First-principles data

Formula, Symmetry, System, Functional, Lattice constant a [Å], Lattice constant b [Å], Lattice constant c [Å], Mean distance from the doped site to its 3 nearest neighbours [Å], Change in volume per atom [%]
monoclinic Ge₄SSe₃, P2₁, "phosphorus atom occupying a sulfur lattice site (P_S), substitution level 1/4", r2SCAN+rVV10, 7.415, 4.579, 11.39, 2.405, -1.063